Computed values

Formula, Space group, Case, Theory, Surface energy [J/m²]
(010) InGa₂As₃ surface, "Cc, #9", "top layer InGaAs, then As", r2SCAN+rVV10, 0.78
(01-12) dolomite-type SrSn(BO₃)₂ surface, -, "top layer half a layer of O, then B, O, half a layer of O and SrSn", r²SCAN, 0.88